DFT results

Ga$_{2}$AlSb$_{3}$ (space group #156), P3m1 configuration, 33% heteroatomic pairs by RPBE (remark: doubtful: it includes the strain energy of another functional's geometry) -> energy relative to the P3m1 order with 17% unlike pairs 0.141 meV/atom
CuPt-ordered In$_{0.5}$Al$_{0.5}$P by PBEsol+SOC (remark: doubtful: it includes the strain energy of another functional's geometry) -> energy relative to the P3m1 order with 17% unlike pairs -3.898 meV/atom
ordered GaP$_{0.5}$As$_{0.5}$ (space group #156), P3m1 configuration, 33% heteroatomic pairs by PBEsol -> energy relative to the P3m1 order with 17% unlike pairs 0.083 meV/atom
ordered Mg$_{0.5}$Zn$_{0.5}$O (space group #156), P3m1 configuration, 33% heteroatomic pairs by SevenNet-0 (machine-learned potential) -> energy relative to the P3m1 order with 17% unlike pairs -3.571 meV/atom
Ga$_{2}$AlAs$_{3}$ (space group #156), P3m1 configuration, 33% heteroatomic pairs by PET-MAD-S 1.6 (machine-learned potential) -> energy relative to the P3m1 order with 17% unlike pairs 0.473 meV/atom
GaAl$_{2}$N$_{3}$ (space group #156), P3m1 configuration, 33% heteroatomic pairs by r²SCAN (remark: doubtful: it includes the strain energy of another functional's geometry) -> energy relative to the P3m1 order with 17% unlike pairs 0.459 meV/atom
ordered Ga$_{0.5}$Al$_{0.5}$N (space group #156), P3m1 configuration, 50% heteroatomic pairs by SCAN (remark: doubtful: it includes the strain energy of another functional's geometry) -> energy relative to the P3m1 order with 17% unlike pairs -0.180 meV/atom
Mg$_{2}$ZnO$_{3}$ (space group #186) by MACE-MPA-0 (machine-learned potential) -> energy relative to the P3m1 order with 17% unlike pairs -2.508 meV/atom
YSc$_{3}$Al$_{2}$N$_{6}$ (space group #156), P3m1 configuration, 8% heteroatomic pairs by PET-OMAD-S (machine-learned potential) -> energy relative to the P3m1 order with 17% unlike pairs 2.483 meV/atom
ordered Sn$_{0.25}$Si$_{0.25}$Ge$_{0.5}$ (space group #160) by rSCAN (remark: doubtful: it includes the strain energy of another functional's geometry) -> energy relative to the P3m1 order with 17% unlike pairs 0.886 meV/atom
Ga$_{3}$PAs$_{2}$ (space group #156), P3m1 configuration, 33% heteroatomic pairs by PBE -> energy relative to the P3m1 order with 17% unlike pairs 0.086 meV/atom
CuPt-ordered InP$_{0.5}$As$_{0.5}$ by PBEsol+D3 (remark: doubtful: it includes the strain energy of another functional's geometry) -> energy relative to the P3m1 order with 17% unlike pairs 0.616 meV/atom
ordered AlAs$_{0.5}$P$_{0.5}$ (space group #160) by PET-OMat-S (machine-learned potential) -> energy relative to the P3m1 order with 17% unlike pairs -0.176 meV/atom
Ga2AlN3 (space group P3m1), P3m1 order with 33% unlike pairs by HSE06 (remark: doubtful: it includes the strain energy of another functional's geometry) -> energy relative to the P3m1 order with 17% unlike pairs 0.690 meV/atom
Ga4Se3S (space group P3m1), P3m1 order with 0% unlike pairs by PBEsol+D3 (remark: doubtful: it includes the strain energy of another functional's geometry) -> energy relative to the P3m1 order with 17% unlike pairs -0.023 meV/atom